{"formula": "La4Sn3", "sg": "I-43d", "xc": "DFT (PBEsol)", "ν_VRH": 0.266}
{"formula": "KZrTe2", "sg": "R3m", "case": "(11-20) surface, 6.1 Å film", "xc": "optB88-vdW", "workfunction [eV]": 3.5}
{"formula": "InGa3As4", "sg": "Pm", "case": "neutral In interstitial, 32-atom cell, from the pure elements", "xc": "DFT (PBEsol)", "remark": "doubtful: a label or description may not fit the structure that was computed", "defect formation enthalpy ΔHf [eV]": 2.2}
{"formula": "CdIrAl₂", "sg": "Cmcm, #63", "xc": "PET-MAD-S 1.6 (machine-learned potential)", "GH [GPa]": 38.01, "Young's modulus (Voigt–Reuss–Hill average) [GPa]": 101.6, "highest Γ-point phonon frequency of the simulation cell [cm-1]": 355.8, "ν_VRH": 0.336, "longitudinal acoustic velocity (polycrystalline average) [km s⁻¹]": 4.219, "polycrystalline transverse sound velocity [km s⁻¹]": 2.096}
{"formula": "ordered ZrPtSe₃.₅Te₀.₅", "sg": "P3m1, #156", "case": "tantalum on the zirconium site (site 1 of 2), site fraction 1/6", "xc": "rev-vdW-DF2", "average DOS within approximately ±0.4 eV of the Fermi level [states/eV per atom]": 0.331}
{"formula": "Co₂Pt (110) surface", "sg": "I4/mmm, #139", "case": "film thickness 9.3 Å", "xc": "DFT (PBEsol)", "average DOS within approximately ±0.2 eV of the Fermi level [states/eV per atom]": 1.066, "spin polarization near EF [%]": -67.08, "maximum local spin moment [μ_B]": 1.945}
{"formula": "La3In5", "sg": "Cmcm", "case": "Ga substituting for In (site 2 of 3), 5% Ga", "xc": "DFT (PBEsol)", "average DOS within approximately ±0.4 eV of the Fermi level [states/eV per atom]": 0.759}
{"formula": "Mn₂FeGeN", "sg": "I4/mcm, #140", "case": "silicon on the germanium site, site fraction 1/8", "xc": "DFT (PBEsol)", "average DOS within approximately ±0.4 eV of the Fermi level [states/eV per atom]": 0.986, "spin polarization near EF [%]": -4.72, "maximum local spin moment [μ_B]": 0.486}